Calculations on Nb₃TiC₄ (Pm3̄m) with PET-OMAD-S (machine-learned potential) yield a Voigt–Reuss–Hill shear modulus of 151.4 GPa, a VRH Young's modulus of 381.6 GPa, a Γ-point frequency of the computational cell's topmost phonon branch of 596.4 cm-1, a ΔE_mix vs. Fm3̄m TiC and Fm3̄m NbC of -25.90 meV/atom, a Poisson's ratio ν_H in the Hill approximation of 0.260 and a polycrystalline P-wave velocity of 8.039 km/s.